Computed values

Formula; Case; Theory; Remark; Result
the aqueous cleavage of the Si-O bond of Si(CH3)(OH)2-OSi(OH)3 (a cluster model of a low-k organosilicate) by OH⁻; 3 further explicit waters, etchant at 1 mol/L, associative path; LC-ωPBE-D3(BJ)/SMD//B3LYP-D4; "this method missed its lab check; the change with temperature is unreliable"; common logarithm of the transition-state theory (TST) rate per bond per second in 1 molar etchant at 80 °C 4.1
reaction RhCl2Br(g) + e⁻ → RhCl2⁺(g) + Br(g) + 2e⁻; -; PBE0-D3(BJ)//ωB97X-D3(BJ); "not checked against measurements; a ground state's spin is unsure"; thermochemical threshold at 0 K 11.58 eV